Task: estimate the r2SCAN result for cubic PbSr₃O₄ (#221).
Answer: calculated minimum vertical band gap 1.849 eV

Q: What does r2SCAN give for orthorhombic Pd₃Ta (#59)?
A: The calculated bandgap energy is 0.0 eV.

Q: What does r2SCAN give for tetragonal Ag₂ZnPt (#99)?
A: The volume is 16 Å^3/atom.

Task: estimate the PBEsol result for trigonal WTiCrN₃ (#156).
Answer: K0 344 GPa